## MgZrCoRh [P4mm, No. 99]
DFT-r2SCAN results
CIELAB lightness: 75
a*: 1
b*: 1
chroma C*: 2

## CaPd$_{2}$Ga$_{2}$ [P4/nmm, No. 129]
DFT-r2SCAN results
absorption cross section per unit volume of a small sphere in water from 400 to 700 nm: 32 μm²/μm³
absorption cross section per unit volume of a small sphere in water from 700 to 1350 nm: 3.7 μm²/μm³

## C$_{8}$H$_{22}$I$_{6}$N$_{2}$Sn$_{2}$ [C2/c, No. 15]
DFT-HSE06 results
calculated smallest direct gap: 3.09 eV
calculated band-gap energy (incl. SOC): 2.83 eV
calculated min. direct gap (incl. SOC): 2.94 eV

## Sr$_{3}$Zn$_{2}$Al$_{3}$ [Cmcm, No. 63]
DFT-r2SCAN results
avg. Bader charge (Sr): 1.28 e
avg. Bader charge (Zn): -1.36 e
avg. Bader charge (Al): -0.38 e

## CuGa$_{2}$Te$_{4}$ [P$\bar{4}$2m, No. 111]
r2SCAN+rVV10 results
centre of gravity of the occupied Te 5s states with respect to the Fermi energy: -11.07 eV
occupation n_5p per Te atom: 4.3
centre of gravity of the occupied Te 5p states with respect to the Fermi energy: -2.59 eV

## Sr$_{3}$PuO$_{6}$ [R$\bar{3}$, No. 148]
DFT-r2SCAN results
valence band effective density of states N$_{v}$ at 300 K: 5.4e+20 per cm³
separation of the two highest valence bands in the VBM spin channel: 0.01 eV
energy distance to the opposite-spin VBM: 1.35 eV

## AgTeSe [P1, No. 1]
DFT-HSE06 results
calculated VBM–CBM gap: 0.8 eV

## Sr$_{2}$CaIn$_{2}$Sb$_{4}$ [C2/m, No. 12]
r2SCAN+rVV10 results
volume per atom: 32 Å³ per atom

## Y$_{2}$FeRh$_{2}$Ir$_{2}$B$_{4}$ [Fmmm, No. 69]
DFT-r2SCAN results
remark: metallic, and in good metals electrons carry most of the heat
ratio of bulk to shear moduli (K/G): 1.75
longitudinal elastic wave velocity (v$_{l}$): 6.03 km/s
S-wave velocity V$_{S}$: 3.43 km/s
average speed of sound: 3.82 km/s
Debye temperature: 483 K
κ$_{min}$: 1.3 W m-1 K-1

## YAu$_{2}$Sb [I4/mmm, No. 139]
DFT-r2SCAN results
CIELAB lightness: 82
a*: 1
b*: 4
chroma C*: 4

## Sc$_{4}$Ag$_{3}$Zn [P4/mmm, No. 123]
DFT-r2SCAN results
ħω_p (intraband, unscreened): 4.31 eV
lowest principal unscreened plasma frequency: 3.61 eV
lowest plasmon energy: 11.63 eV
plasmonic figure of merit −ε′/ε″ at 633 nm: 0.28
solar absorptance of an opaque sample: 43 %
VLT (10 nm film): 46 %

## K3O8ReTe [R3m]
DFT-r2SCAN results
average volume of potassium atoms by Bader partitioning: 19.4 Å³
average volume of rhenium atoms by Bader partitioning: 11.6 Å³
average volume of tellurium atoms by Bader partitioning: 12.7 Å³
average volume of oxygen atoms by Bader partitioning: 18.0 Å³

## Br4I2U [P-1]
r2SCAN+rVV10 results
electron DOS effective mass: 41 m_0
effective density of states in the conduction band at 300 K: 6.6e+21 per cm³
E$_{CB2}$ − E$_{CB1}$: 0.19 eV
hole effective mass m$_{p}$*: 2.2 m_0
hole density-of-states effective mass: 4.1 m_0
valence band effective density of states N$_{v}$ at 300 K: 2.1e+20 per cm³

## CaLa2Al [P4/mmm]
DFT-r2SCAN results
net magnetization: 0.0 μB/atom

## C14H18CdO12S2 [P-1]
r2SCAN+rVV10 results
average volume of cadmium atoms by Bader partitioning: 14.6 Å³
average volume of hydrogen atoms by Bader partitioning: 3.4 Å³
average volume of carbon atoms by Bader partitioning: 9.5 Å³
average volume of oxygen atoms by Bader partitioning: 16.8 Å³
average volume of sulfur atoms by Bader partitioning: 13.3 Å³

## Pd4Cu4Ag [P-1]
DFT-r2SCAN results
volume per atom: 14 Å³ per atom

## YIn$_{4}$ [Imma, No. 74]
DFT-r2SCAN results
shear modulus μ: 18.4 GPa
Young's modulus: 49.7 GPa
Poisson's ratio: 0.35
density: 7.27 g/cc
hydrostatic bulk modulus: 54.5 GPa
universal elastic anisotropy (A$_{U}$): 1.0

## MgZrCu2 [Fm-3m]
DFT-r2SCAN results
orbital-resolved DOS at E$_{F}$ for Zr 4d (eV⁻¹ per Zr atom): 0.87
orbital-resolved DOS at E$_{F}$ for Cu 3d (eV⁻¹ per Cu atom): 0.096

## C$_{20}$H$_{24}$Br$_{2}$N$_{8}$O$_{6}$S$_{2}$ [P$\bar{1}$, No. 2]
r2SCAN+rVV10 results
electron DOS effective mass: 11 m_0
effective density of states in the conduction band at 300 K: 8.7e+20 per cm³
E$_{CB2}$ − E$_{CB1}$: 1.68 eV
hole effective mass m$_{p}$*: 43 m_0
hole density-of-states effective mass: 14 m_0
valence band effective density of states N$_{v}$ at 300 K: 1.4e+21 per cm³

## Li3Tb2ErSe6 [C2/m]
DFT-r2SCAN results
hole effective mass perpendicular to the ab plane: 0.35 m_0
effective mass of holes in the a direction: 1.9 m_0
m$_{h}$* (∥ b): 1.9 m_0

## CaFeF$_{5}$ [P2$_{1}$/c, No. 14]
r2SCAN+U results
shear modulus μ: 28.9 GPa
Young's modulus: 73.9 GPa
Poisson's ratio: 0.28
density: 3.19 g/cc
hydrostatic bulk modulus: 53.9 GPa
universal elastic anisotropy (A$_{U}$): 2.6
expt.: density = 3.22 g/cm³

## C$_{11}$H$_{12}$O$_{6}$ [P$\bar{1}$, No. 2]
r2SCAN+rVV10 shifted to the HSE06 gap results
direct absorption onset at α = 1 μm⁻¹: 4.08 eV
calculated absorption onset energy minus bandgap: 0.05 eV
direct absorption onset at α = 10 μm⁻¹: 4.10 eV
linear absorption coefficient (direct transitions, 589 nm): 0.00 per μm
photovoltaic efficiency limit of a 0.5 μm film from direct optical transitions: 0.0 %

## La$_{6}$Ge$_{3}$N$_{2}$ [I4/mmm, No. 139]
DFT-r2SCAN results
occupation n_4p per Ge atom: 3.1
centre of gravity of the occupied Ge 4p states with respect to the Fermi energy: -1.17 eV
occupation n_2p per N atom: 3.9
centre of gravity of the occupied N 2p states with respect to the Fermi energy: -2.86 eV

## Ba4Sb3 [I-43d]
r2SCAN+rVV10 results
B$_{0}$: 31 GPa